DFT results

According to optB88-vdW on rev-vdW-DF2 geometries, an ordered monolayer of the carboxylic acid C13H23F3O2 (R-COOH → RCOO* + ½ H2, R = 12,12,12-trifluorododecyl) on Cu(111) (clean surface) (3.64 molecules per nm², 1 per cell) (remark: not checked against measurements; noisy by about 0.05 eV) has a WF of the uncoated surface of 5.08 eV.

At the r²SCAN+rVV10 on rev-vdW-DF2 geometries level, an ordered monolayer of the carboxylic acid C12H24O2 (R-COOH → RCOO* + ½ H2, R = undecyl) on bare Mo(110) (3.58 molecules per nm², 1 per cell) (remark: not checked against measurements) shows a WF of the uncoated surface of 4.76 eV.